{"formula": "BaY2O4", "sg": "Fd-3m", "xc": "DFT-r2SCAN", "V/N [Å3/atom]": 17.6}
{"formula": "TiAuB", "sg": "Cmcm", "xc": "BEEF-vdW", "V/N [Å3/atom]": 12.9}
{"formula": "AgF3", "sg": "P6_322", "xc": "MACE-MPA-0 (machine-learned potential)", "V/N [Å3/atom]": 14.7}
{"formula": "Pt3AuAl8", "sg": "Pm-3m", "xc": "DFT-HSE06", "V/N [Å3/atom]": 17.4}